| Formula | Space group | System | Theory | Remark | Result |
|---|---|---|---|---|---|
| ordered Hf₀.₅Zr₀.₅O₂ | No. 7 | vacancy–lanthanum complex (Va_O–La_Zr), polar orthorhombic phase, Hf and Zr in alternate (001) planes, charge -1, on the O site with 2 Zr at 2.04 to 2.16 Å and 1 Hf at 2.13 Å | r2SCAN meta-GGA | such values missed their lab check | initial-state O 1s binding-energy shift from the perfect crystal (one atom 3.0 Å from the defect's centre) -0.10 eV; initial-state O 1s binding-energy shift from the perfect crystal (one atom 3.1 Å from the defect's centre) -0.48 eV; initial-state O 1s binding-energy shift from the perfect crystal (one atom 3.3 Å from the defect's centre) -0.13 eV; initial-state O 1s binding-energy shift from the perfect crystal (one atom 3.4 Å from the defect's centre, the lower in value of 2 sorts there) -0.34 eV; initial-state O 1s binding-energy shift from the perfect crystal (one atom 3.4 Å from the defect's centre, the higher in value of 2 sorts there) -0.04 eV; initial-state O 1s binding-energy shift from the perfect crystal (one atom 3.5 Å from the defect's centre) -0.04 eV |
| rutile (titanium dioxide) | - | platinum dopant on a titanium site (Pt_Ti), charge -2 | r2SCAN meta-GGA | such values missed their lab check; the ground state's spin is unsure | initial-state O 1s binding-energy shift from the perfect crystal (mean over 4 atoms 2.0 Å from the defect's centre) 0.39 eV; initial-state O 1s binding-energy shift from the perfect crystal (mean over 2 atoms 2.1 Å from the defect's centre) 0.42 eV; initial-state O 1s binding-energy shift from the perfect crystal (mean over 4 atoms 3.5 Å from the defect's centre) 0.06 eV |
| zircon-type ZrSiO₄ | - | yttrium–phosphorus complex (Y_Zr–P_Si), charge 0 | r2SCAN meta-GGA | such values missed their lab check | initial-state O 1s binding-energy shift from the perfect crystal (mean over 2 atoms 4.6 Å from the defect's centre) 0.07 eV |
| alpha-tin monoxide | - | hydrogen–potassium complex (Hᵢ–K_Sn), charge 0 | r2SCAN meta-GGA | such values missed their lab check | initial-state O 1s binding-energy shift from the perfect crystal (one atom 0.9 Å from the defect's centre) 0.79 eV; initial-state O 1s binding-energy shift from the perfect crystal (mean over 2 atoms 2.6 Å from the defect's centre) -0.35 eV; initial-state O 1s binding-energy shift from the perfect crystal (one atom 3.0 Å from the defect's centre) -0.11 eV; initial-state O 1s binding-energy shift from the perfect crystal (one atom 3.1 Å from the defect's centre) -0.09 eV; initial-state O 1s binding-energy shift from the perfect crystal (one atom 3.4 Å from the defect's centre) -0.53 eV; initial-state O 1s binding-energy shift from the perfect crystal (one atom 4.1 Å from the defect's centre) 0.11 eV |
| hexagonal lanthanum oxide | No. 164 | hydrogen–hafnium complex (Hᵢ–Hf_La), charge 0, on the O site with 4 La at 2.37 to 2.45 Å | r2SCAN meta-GGA | such values missed their lab check | initial-state O 1s binding-energy shift from the perfect crystal (one atom 1.2 Å from the defect's centre) 0.18 eV; initial-state O 1s binding-energy shift from the perfect crystal (one atom 2.0 Å from the defect's centre) -0.32 eV; initial-state O 1s binding-energy shift from the perfect crystal (mean over 2 atoms 2.8 Å from the defect's centre) 0.20 eV; initial-state O 1s binding-energy shift from the perfect crystal (mean over 2 atoms 3.1 Å from the defect's centre) 0.01 eV; initial-state O 1s binding-energy shift from the perfect crystal (mean over 2 atoms 3.6 Å from the defect's centre) 0.30 eV; initial-state O 1s binding-energy shift from the perfect crystal (one atom 4.3 Å from the defect's centre) 0.33 eV |
| magnesium oxide | - | fluorine–fluorine complex (F_O–F_O), charge 0 | r2SCAN meta-GGA | such values missed their lab check | initial-state O 1s binding-energy shift from the perfect crystal (mean over 2 atoms 2.8 Å from the defect's centre) -0.23 eV; initial-state O 1s binding-energy shift from the perfect crystal (mean over 2 atoms 3.9 Å from the defect's centre) -0.01 eV; initial-state O 1s binding-energy shift from the perfect crystal (mean over 2 atoms 4.6 Å from the defect's centre) -0.15 eV |
| monoclinic hafnium oxide | No. 14 | zirconium–yttrium complex (Zr_Hf–Y_Hf), charge -1 | r2SCAN meta-GGA | such values missed their lab check | initial-state O 1s binding-energy shift from the perfect crystal (one atom 0.7 Å from the defect's centre) -0.52 eV; initial-state O 1s binding-energy shift from the perfect crystal (one atom 2.4 Å from the defect's centre) -0.46 eV; initial-state O 1s binding-energy shift from the perfect crystal (one atom 2.5 Å from the defect's centre, the lower in value of 2 sorts there) -0.50 eV; initial-state O 1s binding-energy shift from the perfect crystal (one atom 2.5 Å from the defect's centre, the higher in value of 2 sorts there) -0.18 eV; initial-state O 1s binding-energy shift from the perfect crystal (mean over 2 atoms 2.9 Å from the defect's centre) -0.17 eV; initial-state O 1s binding-energy shift from the perfect crystal (one atom 3.0 Å from the defect's centre, the lower in value of 2 sorts there) -0.41 eV |
| rhombohedral lanthanum aluminate | No. 167 | nitrogen–calcium complex (N_O–Ca_La), charge +2 | r2SCAN meta-GGA | such values missed their lab check | initial-state O 1s binding-energy shift from the perfect crystal (mean over 2 atoms 2.1 Å from the defect's centre) 2.62 eV; initial-state O 1s binding-energy shift from the perfect crystal (one atom 2.6 Å from the defect's centre) 0.30 eV; initial-state O 1s binding-energy shift from the perfect crystal (one atom 3.2 Å from the defect's centre) 0.03 eV; initial-state O 1s binding-energy shift from the perfect crystal (one atom 3.3 Å from the defect's centre) 0.05 eV; initial-state O 1s binding-energy shift from the perfect crystal (mean over 2 atoms 3.4 Å from the defect's centre) 0.67 eV; initial-state O 1s binding-energy shift from the perfect crystal (mean over 2 atoms 3.6 Å from the defect's centre, the lower in value of 2 sorts there) 0.12 eV |
| α-quartz germanium dioxide | - | yttrium dopant on a germanium site (Y_Ge), charge -1 | r2SCAN meta-GGA | such values missed their lab check | initial-state O 1s binding-energy shift from the perfect crystal (mean over 2 atoms 2.1 Å from the defect's centre, the lower in value of 2 sorts there) -2.09 eV; initial-state O 1s binding-energy shift from the perfect crystal (mean over 2 atoms 2.1 Å from the defect's centre, the higher in value of 2 sorts there) -2.04 eV; initial-state O 1s binding-energy shift from the perfect crystal (mean over 2 atoms 3.3 Å from the defect's centre) -0.36 eV; initial-state Ge 2p binding-energy shift from the perfect crystal (one atom 3.3 Å from the defect's centre) -1.01 eV; initial-state Ge 2p binding-energy shift from the perfect crystal (mean over 2 atoms 3.4 Å from the defect's centre, the lower in value of 2 sorts there) -1.07 eV; initial-state Ge 2p binding-energy shift from the perfect crystal (one atom 3.4 Å from the defect's centre, the higher in value of 2 sorts there) -1.02 eV |
| alpha-Al2O3 | R-3c | interstitial Ir, charge +1 | r2SCAN meta-GGA | such values missed their lab check | initial-state O 1s binding-energy shift from the perfect crystal (one atom 2.0 Å from the defect's centre, the lower in value of 2 sorts there) 1.10 eV; initial-state O 1s binding-energy shift from the perfect crystal (one atom 2.0 Å from the defect's centre, the higher in value of 2 sorts there) 1.19 eV; initial-state O 1s binding-energy shift from the perfect crystal (one atom 2.1 Å from the defect's centre, the lower in value of 2 sorts there) 1.38 eV; initial-state O 1s binding-energy shift from the perfect crystal (one atom 2.1 Å from the defect's centre, the higher in value of 2 sorts there) 1.50 eV; initial-state O 1s binding-energy shift from the perfect crystal (one atom 2.3 Å from the defect's centre) -0.14 eV; initial-state O 1s binding-energy shift from the perfect crystal (one atom 2.5 Å from the defect's centre) -0.08 eV |
| m-zirconia | - | copper dopant on a zirconium site (Cu_Zr), charge -1 | r2SCAN meta-GGA | such values missed their lab check; the ground state's spin is unsure | initial-state O 1s binding-energy shift from the perfect crystal (one atom 3.0 Å from the defect's centre, the higher in value of 2 sorts there) -0.07 eV; initial-state O 1s binding-energy shift from the perfect crystal (one atom 3.1 Å from the defect's centre, the lower in value of 2 sorts there) -0.84 eV; initial-state O 1s binding-energy shift from the perfect crystal (one atom 3.1 Å from the defect's centre, the higher in value of 2 sorts there) -0.11 eV |
| cubic yttrium oxide | No. 206 | vacancy–germanium complex (Va_O–Ge_Y), charge +3, on the Y site with 6 O at 2.25 to 2.33 Å | r2SCAN meta-GGA | such values missed their lab check | initial-state O 1s binding-energy shift from the perfect crystal (mean over 2 atoms 3.6 Å from the defect's centre) 0.79 eV; initial-state O 1s binding-energy shift from the perfect crystal (one atom 4.1 Å from the defect's centre) 1.09 eV; initial-state O 1s binding-energy shift from the perfect crystal (one atom 4.4 Å from the defect's centre) 0.76 eV; initial-state O 1s binding-energy shift from the perfect crystal (one atom 4.5 Å from the defect's centre) 0.85 eV |